Task: estimate the TM result for Mg4CdTe5 (space group R3m).
Answer: conduction-band effective mass 0.17 m_0

Q: What does DFT (PBEsol) give for Cu2SiTe3 (space group Cmc21) (remark: doubtful: the gap is so narrow that the bands may be inverted)?
A: The conduction-band effective mass is 0.34 m_0.

Q: What does rev-vdW-DF2 give for AgBO₂ (space group I-42d)?
A: The conduction-band effective mass is 0.48 m_0.

Q: What does HSE06 hybrid DFT give for Sn2Sb2STe4 (space group P-3m1)?
A: The conduction-band effective mass is 0.12 m_0.

Q: What does MS0 give for Lu₂AgAsSe₂ (space group I-4m2)?
A: The conduction-band effective mass is 0.91 m_0.

Task: estimate the r2SCAN-L result for RbAlC2O6 (space group R-3).
Answer: conduction-band effective mass 1.50 m_0

Task: estimate the r2SCAN+D3(BJ) result for ZnCdMg₂O₄ (space group I-42m).
Answer: conduction-band effective mass 0.28 m_0

Task: estimate the optB86b-vdW result for HgCd₂Mg₃S₆ (space group P3m1).
Answer: conduction-band effective mass 0.18 m_0

Task: estimate the vdW-DF result for Sn₂ZrS₃Se₃ (space group P3m1) (remark: doubtful: the gap is so narrow that the bands may be inverted).
Answer: conduction-band effective mass 0.50 m_0

Task: estimate the r2SCAN meta-GGA result for SnCdPb₂Se₄ (space group R-3m).
Answer: conduction-band effective mass 0.15 m_0

Q: What does DFT-LDA give for Na2KPS4 (space group I-42m)?
A: The conduction-band effective mass is 0.60 m_0.

Q: What does rev-vdW-DF2 give for SiC₂O₄ (space group C2/c) (remark: doubtful)?
A: The conduction-band effective mass is 3.12 m_0.